* CsLaS2 (R-3m), -0.8% biaxial strain in the (11-20) plane: PET-OMat-S (machine-learned potential) strain energy per atom 0.943 meV per atom, average in-plane normal stress (+ tensile, − compressive) -0.583 GPa
* intermetallic TaNb2W4Ru (R-3m): GGA-PBEsol formation energy per atom -0.02 eV atom⁻¹